First-principles data

According to the Bethe-Salpeter equation for an X-ray absorption spectrum (on r2SCAN's bands), C2Cl4F2 [C2/m] has a BSE absorption cross-section at the first C K-edge peak of 9.70 Mb.
According to the Bethe-Salpeter equation for an X-ray absorption spectrum (on r2SCAN's bands), rhombohedral CaCN2 [R-3m] has a BSE absorption cross-section at the first C K-edge peak of 13.9 Mb.
According to the Bethe-Salpeter equation for an X-ray absorption spectrum (on r2SCAN's bands), monoclinic C14Cl2F8 [P2_1/c] (remark: at one of C's 7 sites) has a BSE absorption cross-section at the first C K-edge peak of 3.00 Mb.